DFT results

| Compound | Symmetry | System | Method | Remark | Frequency of the lowest phonon-scattering resonance, sharp or broad, determined from scattering phase shifts [THz] |
|---|---|---|---|---|---|
| wurtzite AlN | P63mc | B on N's site, charge -2 | HSE06 (partly with r²SCAN force constants) + T-matrix | not checked against measurements; the defect's scattering is probably a little low; a charged defect's resonance can depend on the cell's size; the change in the bonds probably reaches beyond the atoms calculated | 4.0 |
| zinc-blende BP | - | substitutional W on the B site (WB), net charge -1 e | r²SCAN + T-matrix | not checked against measurements | 3.3 |
| corundum-type Ga₂O₃ | - | substitutional C on the O site (CO), +4 charge state, C relaxes to an interstitial-like position next to the vacated site | r²SCAN + T-matrix | not checked against measurements; the defect's scattering is probably a little low; a charged defect's resonance can depend on the cell's size | 2.2 |
| cubic In₂O₃ | - | substitutional C on the O site (CO), +4 charge state, C relaxes to an interstitial-like position next to the vacated site | r²SCAN + T-matrix | not checked against measurements; the defect's scattering is probably a little low; a charged defect's resonance can depend on the cell's size; the change in the bonds probably reaches beyond the atoms calculated; rough, as an atom is too loosely held to be harmonic | 2.2 |
| cubic diamond (C) | - | interstitial F (Fᵢ), net charge +1 e | PBEsol (partly with r²SCAN force constants) + T-matrix | not checked against measurements; from a small supercell, whose images affect the defect strongly; rough, as an atom is too loosely held to be harmonic | 2.5 |
| wurtzite BeO | P63mc | As on O's site, neutral, 1 unpaired electron | r²SCAN + T-matrix | not checked against measurements; leaves out scattering by the defect's spin or reorientation | 4.5 |
| diamond cubic Si | - | interstitial vanadium, charge state +2, 3 unpaired electrons | PBEsol (partly with r²SCAN force constants) + T-matrix | not checked against measurements; leaves out scattering by the defect's spin or reorientation | 6.3 |
| zinc-blende BN | - | substitutional Cl on the N site (ClN), charge state +1, 1 unpaired electron | r²SCAN + T-matrix | not checked against measurements; the defect's scattering is probably a little low; a charged defect's resonance can depend on the cell's size; leaves out scattering by the defect's spin or reorientation | 11 |